DFT results

formula, space group, system, functional, remark, surface energy [J/m2]
CeMgPd (10-11) surface, P-62m, -, r2SCAN, -, 1.08
KAlSb4 (203) surface, Pnma, -, r2SCAN+rVV10, may be polar, 0.58
RbAu3Se2 (21-30) surface, P-3m1, -, r2SCAN, -, 0.25
HfNbB2, Amm2, (111) surface, r2SCAN+rVV10, -, 3.22
CaTi2O5 (001) surface, Pmmn, -, PBEsol, -, 0.74
LaPd2Al2 (103) surface, P4/nmm, -, r2SCAN, -, 1.22
ZrNiAl (20-21) surface, P-62m, non-spin-polarized, r2SCAN, -, 2.11
Zr3SiN2 (10-11) surface, P63/mmc, -, r2SCAN, -, 1.81
Zr3C2Sb (0001) surface, P63/mmc, -, r2SCAN, -, 1.49
Pd5GaAl2 (101) surface, I4/mmm, -, r2SCAN, -, 1.46
Ba6SnSbN2 (11-20) surface, P-6m2, -, r2SCAN, -, 0.52
Cu5S4 (111) surface, I-42m, -, RPBE, -, 0.26
Ta4V9, R-3m, (11-23) surface, r2SCAN, -, 2.67
W4B3 (010) surface, Pc, -, r2SCAN, -, 3.39
Sr3Cu8Sn4 (10-11) surface, P63mc, -, r2SCAN, -, 0.85
V2Ru3Be (11-22) surface, P-3m1, -, r2SCAN, -, 3.30